Computed values

- monoclinic zinc diarsenide, (001)-oriented surface, t_film = 7.8 Å: r2SCAN meta-GGA surface formation energy 0.64 J m⁻²
- tetragonal Rb2PdH4 in I4/mmm, tetragonal, (100)-oriented surface, t_film = 15.0 Å: HSE06 hybrid DFT VBM depth below vacuum 5.40 eV
- K2NaCrH6 in Fm-3m, neutral H vacancy, 30-atom cell: WC calculated largest gap near EF 0.774 eV, calculated E_LUMO − E_HOMO 0.774 eV
- NiAs-type BaO in P63/mmc, Lu substituting for Ba, 4.17% Lu: vdW-DF-cx (remark: doubtful) net spin magnetization integrated over the cell 0.247 μ_B, largest local magnetic moment (spin contribution) 0.016 μ_B
- cubic Sc2RhZn in Fm-3m, cubic, (110)-oriented surface, t_film = 9.2 Å: optB86b-vdW (remark: doubtful: it includes the strain energy of another functional's geometry) surface formation energy 1.52 J m⁻²
- stannite Cu2HgSnSe4 in I-42m, Re substituting for Sn, 1 in 4: r2SCAN meta-GGA unit-cell parameter a 5.860 angstrom, c lattice constant 11.31 angstrom, mean distance between the dopant and its 4 nearest neighbours 2.374 angstrom, relative change in volume per atom -1.666 %
- Al3Ga3N5P in P1: PBEsol+D3 (remark: doubtful: it includes the strain energy of another functional's geometry) formation energy -0.98 eV/atom
- tetragonal CeCoGe3 in I4mm, tetragonal, (100)-oriented surface, t_film = 10.6 Å: r2SCAN meta-GGA (remark: doubtful) density of states within about 0.2 eV of the Fermi energy 1.104 states/eV per atom
- AuAg2In in I-4m2, Sn substituting for In, 1 in 8: r2SCAN+D3(BJ) density of states within about 0.4 eV of the Fermi energy 0.278 states/eV per atom
- delta′-dititanium nitride, (101)-oriented surface, t_film = 11.2 Å: HISS density of states within about 0.2 eV of the Fermi energy 0.436 states/eV per atom
- rhombohedral Ti4NbMo3C4 in R3m, rhombohedral, neutral v_C (next to 2 Mo, 1 Nb and 3 Ti), 24 atoms per supercell: r2SCAN meta-GGA average outward relaxation of the first-neighbor shell around the defect 0.039 angstrom, largest displacement magnitude among host-lattice atoms 0.236 angstrom
- TiV2C2, (11-20) film, about 7 Å thick (on the ordered crystal's own axes), with Mo for the outermost Ti: DFT (PBEsol) WF 3.97 eV